Computed values

Crystal	Symmetry	System	Functional	Remark	Result
tetragonal TmMn$_{2}$Ge$_{2}$	#139	-	PBEsol+DMFT	-	maximum dynamically screened moment of a d shell in the paramagnetic state 2.195 Bohr magnetons; largest instantaneous d-shell moment m$_{inst}$ 2.774 Bohr magnetons
orthorhombic GaAl$_{6}$N$_{7}$	#44	-	HSE06 hybrid DFT	-	computed maximum gap around the Fermi energy 4.354 eV; computed gap between the highest occupied and lowest unoccupied levels 4.354 eV
tetragonal Ba$_{3}$Pb$_{5}$O$_{8}$	#107	-	rev-vdW-DF2	doubtful: it relaxed to a cell whose proportions differ from the given one's by over 8%	E$_{form}$ -1.79 eV/atom
Hf4Zr3C2N5	P1	neutral Zr vacancy (site 1 of 3), 42-atom cell, from the pure elements	PET-OMat-S (machine-learned potential)	-	formation energy 2.69 eV
monoclinic SnGeSSe$_{3}$	#11	-	rVV10	doubtful: it relaxed to a cell whose proportions differ from the given one's by over 8%	E$_{form}$ -0.23 eV/atom
orthorhombic In$_{2}$Al$_{2}$NP$_{3}$	#25	neutral V$_{Al}$ defect, 32 atoms/cell	DFT (PBEsol)	-	highest spin moment of any atom 0.093 Bohr magnetons
monoclinic ScInGaAlAs$_{4}$	#6	-	DFT (PBEsol)	-	maximum zone-centre vibrational frequency of the computational cell 336.0 cm⁻¹; mixing enthalpy with respect to Amm2 In$_{2}$GaAlAs$_{4}$ and Amm2 Sc$_{2}$GaAlAs$_{4}$ 1.969 meV atom⁻¹
Ba2Au3Cu	Fmmm	neutral Au vacancy (site 2 of 2), 36-atom cell	DFT (PBEsol)	-	density of states N(E) averaged over approximately E$_{F}$ ± 0.4 eV 0.414 states/eV per atom